r2SCAN+rVV10 predicts that PuSrTl2S4 (P2/m) has a maximum local spin magnetic moment μ_spin within a sphere of 4.08 μB.
r2SCAN meta-GGA gives Al3MnZr2 (P63/mmc) a maximum local spin magnetic moment μ_spin within a sphere of 3.49 μB and an energy of the most stable non-altermagnetic spin configuration with respect to the most stable altermagnetic one of -81 meV per magnetic atom.
r2SCAN+U gives BaFe2(P2O7)2 (P-1) a maximum local spin magnetic moment μ_spin within a sphere of 4.06 μB.
r2SCAN+U gives PtCu4O5 (P2/m) a maximum local spin magnetic moment μ_spin within a sphere of 0.59 μB.